{"compound": "GaAs", "space_group": "F-43m", "system": "Ga vacancy at the As core of the 90° Shockley partial, Burgers vector 1/6⟨112⟩, line along ⟨110⟩, glide plane (111), core structure: glide set, with the double-period reconstruction, one defect per 16.0 Å of line", "method": "r2SCAN meta-GGA", "remark": "this method missed its lab check in Si; includes the potential of a charged line, which depends on the cell", "binding energy to the dislocation (positive = attractive) at a Fermi level 0.2 eV above the VBM [eV]": 1.82, "binding energy to the dislocation (positive = attractive) at a Fermi level 0.82 eV above the VBM [eV]": 1.90}
{"compound": "vacuum-separated Hf0.5Zr0.5O2 (001) slab containing 2 cation planes and constructed from the tetragonal structure (space group P42/nmc)", "system": "indexed on a 3.6 × 3.6 × 5.2 Å cell, Hf and Zr in alternate planes, in-plane lattice relaxed, with areas as cut, bare, held to its symmetry", "method": "r²SCAN+rVV10", "remark": "not checked against measurements", "parent-crystal ΔE vs. bulk monoclinic (P21/c) [meV per cation]": 94.5}
{"compound": "Ag at the Σ5 CSL twist boundary on the (001) plane of fcc Cu", "system": "substitutional at Cu site, 1.56 solute atoms/nm²", "method": "PBEsol + Landauer transport", "remark": "the same calculation in r2SCAN missed its lab check on pure metals' clean boundaries; may not be converged", "solute-induced increase in specific grain boundary resistance [fΩ m²]": 0.001, "area-specific resistance [fΩ m²]": 0.162, "⟨R⟩, average electron reflection probability [%]": 15.2, "Landauer conductance per unit cross-sectional area [×10¹⁵ S/m²]": 0.9414}
{"compound": "amorphous Al2O3 between W(110) electrodes with 6.2 more O per nm²", "system": "O atom (bonded to 2 Al at 1.84 to 1.85 Å and 1 W at 2.17 Å; 3.1 Å from the defect's centre; 2.2 Å into the amorphous Al2O3 from the electrode's outer plane) at Al on W's site (in the electrode's outer plane) in a stack", "method": "PBEsol ΔSCF on r²SCAN geometries", "remark": "atoms' shifts narrowly missed their lab check; one small model of the interface; the stack has a lower, rebuilt form; includes a wider rearrangement of the stack; the shift's zero is unsure by a few tenths of an eV", "O 1s binding energy shift with respect to the average in defect-free amorphous Al2O3 at 3–5.5 Å from the metal [eV]": -1.36, "initial-state O 1s binding-energy shift with respect to the mean peak position 3–5.5 Å from the metal in amorphous Al2O3 without the defect [eV]": -0.31, "final-state contribution to the O 1s core-level shift relative to the average line 3 to 5.5 Å from the metal in defect-free amorphous Al2O3 [eV]": -1.05}
{"compound": "SiH2(NHtBu)2 adsorbed on 4H-SiC(0001), with one OH on each top Si atom", "system": "intact molecule, surface coverage 0.56 nm^-2", "method": "HSE06-D3//r²SCAN+rVV10", "remark": "not checked against measurements; an idealized termination", "binding energy to the surface (negative if bound) [eV]": -0.71}
{"compound": "CCCC_ad → 2 C2_ad on Al/Co-terminated CoAl(110)", "method": "r²SCAN+rVV10//rev-vdW-DF2", "remark": "the same calculation in rev-vdW-DF2 missed its lab check; the energy of spin polarization is rev-vdW-DF2's; the slab's lower magnetic state isn't used", "energy barrier for the surface reaction from the adsorbed initial state [eV]": 1.90}
{"compound": "the reaction CHCHCCHC* + O* → CCHCCHC* + OH* on Rh(111)", "method": "RPBE//rev-vdW-DF2", "remark": "not checked against measurements", "surface reaction energy ΔE, each adsorbate in its own cell [eV]": 0.64}
{"compound": "the aqueous cleavage of the Si-O bond of Si(OH)3-OSiH3 (a cluster model of SiO2) by water", "system": "4 further explicit waters, in pure water, associative path", "method": "LC-ωPBE-D3(BJ)/SMD//B3LYP-D4", "remark": "this method missed its lab check", "ΔG‡ at 25 °C (maximum rise in G from the reactants or any prior minimum) [kJ mol⁻¹]": 83.2, "log₁₀(k_TST/s⁻¹) per bond (pure H₂O, 25 °C)": -1.8}
{"compound": "TiSi(210) surface reaction CH3CH2CH2CH* → CH3CH2CH2C* + H* (Si-terminated slab, cell edges b < c < a)", "method": "optB88-vdW//rev-vdW-DF2", "remark": "the same calculation in rev-vdW-DF2 missed its lab check", "energy barrier for the surface reaction from the adsorbed initial state [eV]": 0.95}
{"compound": "B2 LaZn", "system": "r2SCAN-relaxed structure", "method": "r²SCAN + Boltzmann transport with a constant mean free path", "remark": "this method missed its lab check; the lattice has imaginary phonons at 295 K in one or more functionals; the bands' parts of the mean Hall coefficient nearly cancel, so unequal scattering could change even its sign", "ordinary Hall coefficient for ωcτ ≪ 1 at 295 K (RH < 0 for electrons) [×10⁻¹⁰ m³/C]": -1.01}
{"compound": "the gas-phase dissociation SiCl2BrI⁻ → SiCl2Br⁻ + I", "method": "ωB97M-V//ωB97X-D3(BJ)", "remark": "not checked against measurements", "reaction energy for dissociation at 0 K [eV]": 1.26}
{"compound": "(100)-oriented Si substrate (2×1, every dimer atom bonded to one H) relative to an amorphous SiO2 substrate (4.1 OH/nm²)", "system": "initial uptake of B2H6 with no inhibitor, precursor gas at 10 Pa", "method": "transition-state theory on optB88-vdW//r²SCAN+rVV10 (no better than guessing on published processes)", "remark": "r2SCAN+rVV10 missed its lab check on sticking probabilities; first steps on ideal surfaces, not a film's selectivity; one patch of a glass that a learned potential made; the slab has a lower form; this approach missed its lab check on selectivity; uptake on H-terminated Si may be too low", "log10 of the ratio of the uptake rate on H-terminated Si to that on SiO2 at 400 °C": -3.9, "log10 of the ratio of the uptake rate on H-terminated Si to that on SiO2 at 500 °C": -3.2, "log10 of the ratio of the uptake rate on H-terminated Si to that on SiO2 at 600 °C": -2.6}
{"compound": "monoclinic hafnia", "system": "F–H complex (F_O–H_i), charge +1, spin 1/2, on the O site with 3 Hf at a mean 2.08 Å, about C1 symmetry, nucleus: F with 3 Hf at 2.15 to 2.26 Å and 1 O at 2.47 Å, part of the defect, 3.9 Å from the atom with the most spin", "method": "DD-PBE0 on HSE06 geometries", "remark": "this charge is never the stable one", "a_iso(¹⁹F) [MHz]": -0.32, "anisotropic ¹⁹F hyperfine constant b (A∥ = a + 2b) [MHz]": 0.69, "integrated spin magnetization in the atom's Voronoi volume [electrons]": 0.001}
{"compound": "shorted FeCAP made of (001)-oriented Pca21 ZrO2 and Zr(0001) electrodes", "system": "8-cation-layer monodomain film, sharp interfaces, hcp Zr electrodes strained to the film lattice, P referenced to cubic fluorite", "method": "PBEsol with a finer k-mesh on r²SCAN+rVV10 geometries", "remark": "the same calculation in HSE06 missed its lab check; the electrode is strained by up to 6.2%; an electrode reconstructed", "electron Schottky barrier height with polarization pointing away from the interface [eV]": 0.43, "Schottky barrier for electrons ΦBn (P toward the contact) [eV]": 0.62, "hole Schottky barrier height with polarization pointing away from the interface [eV]": 3.38, "p-type Schottky barrier with polarisation pointing towards the interface [eV]": 3.18}
{"compound": "C (carbon)", "space_group": "Fd-3m", "system": "substitutional Sc on the C site at the (111) intrinsic stacking fault, defect charge of -1", "method": "HSE06 on r²SCAN geometries (VASP)", "remark": "not checked against measurements", "ΔE_seg (site adjacent to the fault plane, nearest position, negative = segregation favored) [eV]": -1.010}
{"compound": "cation-codoped polar orthorhombic Hf0.5Zr0.5O2 containing In (6.25% of cation sites) and Ta (6.25% of cation sites)", "system": "zero stress, single Hf14Zr14In2Ta2O64 SQS, homogeneous polarization switching via the tetragonal phase", "method": "GGA-PBEsol", "remark": "not checked against measurements", "polarisation switching barrier [meV per formula unit]": 56.4, "energy of the polarization-reversed state with respect to the starting state, for a fixed dopant arrangement [meV per formula unit]": -1.8, "switched charge density along c divided by two (Ps) [μC/cm2]": 54.0}
{"compound": "rutile titania", "space_group": "P4_2/mnm", "system": "Al–vacancy complex (Al_Ti–V_O), charge 0, spin 1/2, about C1 symmetry, nucleus: Ti with 6 O at 1.99 to 2.08 Å, with the most spin", "method": "HSE06 hybrid DFT", "integrated spin magnetization in the atom's Voronoi volume [electrons]": 0.715, "net s-electron spin within the atom's projector augmented-wave sphere [electrons]": 0.006, "p contribution to the site's PAW-sphere spin magnetisation [electrons]": 0.006, "d-projected spin magnetization within the atom's PAW sphere [electrons]": 0.697}
{"compound": "amorphous In-Zn-O with In:Zn = 1:1", "system": "O atom (bonded to 3 In and 1 Zn; 2.63 Å from the defect) at an O vacancy holding one H (charge +1; as H on metal; the missing O was bonded to 4 In; nearest metals In at 2.1 Å, In at 2.2 Å, In at 2.2 Å, In at 2.4 Å and Zn at 3.5 Å)", "method": "r2SCAN meta-GGA", "remark": "not checked against measurements; a learned potential made the glass; without the cell's charged background, about 0.2 eV higher per unit of positive charge; with the core hole its sign may differ", "O 1s binding energy shift in the initial-state approximation, relative to the O mean in the pristine film [eV]": 0.28, "initial-state ΔBE(O 1s) vs. the same atom without the defect [eV]": 0.04}
{"compound": "amorphous InGaZnO4 of low density (4.75 g/cm³)", "system": "In atom (bonded to 5 O at 2.03 to 2.26 Å), defect-free, quenched sample 8", "method": "LAK on r²SCAN geometries", "remark": "such values missed their lab check, which had only other elements; a learned potential made the glass", "¹¹⁵In quadrupolar coupling constant C_Q [MHz]": 221}
{"compound": "amorphous In-Ga-Zn oxide (In:Ga:Zn = 5:1:3)", "system": "In atom (neighbours O at 2.06, 2.11, 2.13, 2.14 and 2.33 Å; nearest metal In at 3.16 Å; 5.13 Å from the defect) at an O vacancy (charge +1; the missing O was bonded to 1 Ga and 2 Zn; nearest metals Ga at 1.8 Å, Zn at 2.0 Å, Zn at 2.2 Å, In at 2.9 Å and Ga at 3.4 Å)", "method": "HSE06 on r²SCAN geometries", "remark": "not checked against measurements; a learned potential made the glass; this method's Ga and In couplings were 30 to 70% too small in two measured radicals; the isotropic part lacks core polarization; this form is never the stable one in HSE06", "¹¹⁵In isotropic hyperfine coupling constant [MHz]": 48.2, "smallest-magnitude principal value of the ¹¹⁵In hyperfine tensor [MHz]": 46.3, "principal value of A(¹¹⁵In) with the second-largest magnitude [MHz]": 46.6, "¹¹⁵In A-tensor principal value (largest by absolute value) [MHz]": 51.8}
{"compound": "reaction Si(CH3)(OCH(CH2N(CH3)2)(CH3))* → dmap* + SiCH3* on Ni(111)", "system": "dmap: 1-dimethylamino-2-propoxide", "method": "optB88-vdW//rev-vdW-DF2", "remark": "the same calculation in rev-vdW-DF2 missed its lab check", "energy barrier for the surface reaction from the adsorbed initial state [eV]": 0.92}
{"compound": "electron-induced heterolytic cleavage RhCl(CO)2 → Rh(CO)2⁺ + Cl⁻ in the gas phase", "method": "PBE0-D3(BJ)//ωB97X-D3(BJ)", "remark": "not checked against measurements; a ground state's spin is unsure", "minimum energy thermochemically required for the reaction at 0 K [eV]": 8.01}
{"compound": "(110) surface of Nb", "method": "RPBE", "electron work function [eV]": 4.3}
{"compound": "SnO2 (P42/mnm) with Mo on 4.17% of the Sn sites (1.1×10²¹ cm⁻³)", "system": "periodic array of neutral dopants, at the undoped r2SCAN lattice, no spin-orbit coupling", "method": "LAK on r²SCAN geometries", "remark": "the same calculation in HSE06 missed its lab check; other states lie between the host-like edges", "calculated Eg(doped) − Eg(undoped), taken between host-like band edges [eV]": 0.138}